* orthorhombic ZnHg₃Te₄ (Amm2, #38): GGA-PBEsol calculated band gap 0.00 eV